First-principles data

Calculations on Ta3Mo4Cr (space group P4/mmm) with PBEsol yield a DOS within ~0.2 eV of E<sub>F</sub> of 0.541 states/eV per atom, a G<sub>VRH</sub> of 102.2 GPa, an aggregate Young's modulus Y (VRH) of 270.3 GPa, an elastic tensor component C<sub>11</sub> of 436.4 GPa, an elastic tensor component C<sub>12</sub> of 161.4 GPa and an elastic tensor component C<sub>13</sub> of 160.8 GPa.
With r²SCAN+SOC, we obtain for a (110)-oriented Ag4 Mg1 Pd5 surface (space group P4/mmm, no. 123) (4.5 Å thick) a DOS within ~0.2 eV of E<sub>F</sub> of 0.452 states/eV per atom.
With LDA, we obtain for a (100)-oriented Si1 V7 surface (space group I4/mmm, no. 139) (6.3 Å thick) a DOS within ~0.2 eV of E<sub>F</sub> of 1.590 states/eV per atom.
Calculations on a (001)-oriented Nb1 Rh5 Zr6 surface (space group Immm, no. 71) (13.7 Å thick) with HSE06 yield a DOS within ~0.2 eV of E<sub>F</sub> of 0.500 states/eV per atom.
Calculations on CoPdNi2 (space group P3m1) with PBEsol yield a DOS within ~0.2 eV of E<sub>F</sub> of 1.401 states/eV per atom, a ⟨v<sub>F</sub>⟩ of 2.435 10⁵ m/s, a spin polarization P close to the Fermi level of -74.85 %, a G<sub>VRH</sub> of 83.65 GPa, an aggregate Young's modulus Y (VRH) of 222.6 GPa and an elastic tensor component C<sub>11</sub> of 351.7 GPa.
Calculations on a (001)-oriented Ir3 W1 surface (space group Pmmn, no. 59) (9.6 Å thick) with r2SCAN yield a DOS within ~0.2 eV of E<sub>F</sub> of 0.963 states/eV per atom.
Calculations on a (010) surface slab of Nb1 Pd2 (approximately 10 Å thick) with r2SCAN yield a DOS within ~0.2 eV of E<sub>F</sub> of 0.821 states/eV per atom.
With SG4, we obtain for Sc2ZnAl2 (space group P4/mbm) (remark: doubtful) a DOS within ~0.2 eV of E<sub>F</sub> of 0.405 states/eV per atom.
With r2SCAN, we obtain for a (11-20)-oriented Co2 Ni3 Pt2 surface (space group R-3m, no. 166) (6.5 Å thick) a DOS within ~0.2 eV of E<sub>F</sub> of 0.930 states/eV per atom, a spin polarization P close to the Fermi level of -67.77 % and a max. atomic spin moment m<sub>s</sub> of 2.165 Bohr magnetons.
With vdW-DF, we obtain for the (101) surface of ScZrTe (space group P4/nmm) (10.9 Å film) a DOS within ~0.2 eV of E<sub>F</sub> of 1.205 states/eV per atom.
Calculations on Au1 Hf4 N2 Sn1 (space group P-6m2, no. 187) with HSE06 yield a DOS within ~0.2 eV of E<sub>F</sub> of 0.297 states/eV per atom.
With PBEsol, we obtain for AlB2-type MgB2 (space group P6/mmm) a DOS within ~0.2 eV of E<sub>F</sub> of 0.233 states/eV per atom and a ⟨v<sub>F</sub>⟩ of 8.424 10⁵ m/s.
Calculations on Hf2VPt (space group P4/mmm) with PBEsol yield a DOS within ~0.2 eV of E<sub>F</sub> of 1.022 states/eV per atom and a ⟨v<sub>F</sub>⟩ of 3.581 10⁵ m/s.
With PBEsol, we obtain for the (11-20) surface of LaAl2Ge2 (space group P-3m1) (6.4 Å film) a DOS within ~0.2 eV of E<sub>F</sub> of 0.337 states/eV per atom.
Calculations on Sr2CoTcO6 (space group I4/m) with r2SCAN (remark: not the ground state) yield a DOS within ~0.2 eV of E<sub>F</sub> of 0.312 states/eV per atom, a spin polarization P close to the Fermi level of -100 % and a max. atomic spin moment m<sub>s</sub> of 2.746 Bohr magnetons.
With r2SCAN, we obtain for a (11-20)-oriented C1 Ti2 V1 surface (space group P6<sub>3</sub>/mmc, no. 194) (7.3 Å thick) a DOS within ~0.2 eV of E<sub>F</sub> of 0.665 states/eV per atom.
Calculations on a (010)-oriented Ge1 Hf1 Si1 Ti1 surface (space group P2<sub>1</sub>/m, no. 11) (5.5 Å thick) with PBEsol yield a DOS within ~0.2 eV of E<sub>F</sub> of 0.490 states/eV per atom.
With r2SCAN, we obtain for Al2 Ga2 Yb1 (space group I4/mmm, no. 139) (remark: doubtful) a DOS within ~0.2 eV of E<sub>F</sub> of 0.395 states/eV per atom.
With vdW-DF2, we obtain for Pd3 Ti5 (space group P4/mmm, no. 123) a DOS within ~0.2 eV of E<sub>F</sub> of 0.818 states/eV per atom.
Calculations on the (110) surface of Mg2NbPd3 (space group P4/mmm) (4.1 Å film) with SG4 yield a DOS within ~0.2 eV of E<sub>F</sub> of 0.808 states/eV per atom.
Calculations on the (111) surface of Pu3Ga (space group Pm-3m) (10.3 Å film) with r2SCAN (remark: not the ground state) yield a DOS within ~0.2 eV of E<sub>F</sub> of 1.092 states/eV per atom, a spin polarization P close to the Fermi level of 67.64 % and a max. atomic spin moment m<sub>s</sub> of 5.689 Bohr magnetons.
Calculations on a (100) surface slab of Co3 W1 (t<sub>film</sub> ≈ 8 Å, surface ∥ parent {0001}_hex, Cu replacing the outermost Co) with PBEsol yield a DOS within ~0.2 eV of E<sub>F</sub> of 0.845 states/eV per atom.
Calculations on a (10-11)-oriented Mo2 Nb3 W2 surface (space group R-3m, no. 166) (11.5 Å thick) with HSE06 yield a DOS within ~0.2 eV of E<sub>F</sub> of 0.665 states/eV per atom.
With r2SCAN, we obtain for a (11-20)-oriented Ca1 Ga1 Pt1 surface (space group P-6m2, no. 187) (8.6 Å thick) a DOS within ~0.2 eV of E<sub>F</sub> of 0.531 states/eV per atom.
Calculations on a (001)-oriented Nb1 Ta5 W6 surface (space group Immm, no. 71) (13.6 Å thick) with HSE06 yield a DOS within ~0.2 eV of E<sub>F</sub> of 0.667 states/eV per atom.
Calculations on a (11-20)-oriented Ag1 Au2 Sr1 Zn2 surface (space group P-3m1, no. 164) (4.5 Å thick) with LDA (remark: doubtful) yield a DOS within ~0.2 eV of E<sub>F</sub> of 0.339 states/eV per atom.
Calculations on a (10-11)-oriented hcp elemental silver surface (6.6 Å thick) with SCC-DFTB (tight binding) yield a DOS within ~0.2 eV of E<sub>F</sub> of 0.394 states/eV per atom.
With PBEsol, we obtain for the (100) surface of FeCo8 (space group I4/mmm) (14.8 Å film) a DOS within ~0.2 eV of E<sub>F</sub> of 1.097 states/eV per atom, a spin polarization P close to the Fermi level of -67.67 % and a max. atomic spin moment m<sub>s</sub> of 2.573 Bohr magnetons.
With HSE06, we obtain for a (010)-oriented Nb3 Ta10 surface (space group P-1, no. 2) (10.8 Å thick) a DOS within ~0.2 eV of E<sub>F</sub> of 0.957 states/eV per atom.
Calculations on a (110)-oriented In3 Pt1 Y4 surface (space group P4/mmm, no. 123) (7.5 Å thick) with r2SCAN yield a DOS within ~0.2 eV of E<sub>F</sub> of 0.783 states/eV per atom.
Calculations on Pt2CuAl (space group I4/mmm) with SOGGA yield a DOS within ~0.2 eV of E<sub>F</sub> of 0.247 states/eV per atom and a ⟨v<sub>F</sub>⟩ of 9.442 10⁵ m/s.
Calculations on a (11-20)-oriented Co1 Ga4 La1 Rh2 surface (space group R-3m, no. 166) (8.3 Å thick) with PBEsol yield a DOS within ~0.2 eV of E<sub>F</sub> of 0.632 states/eV per atom.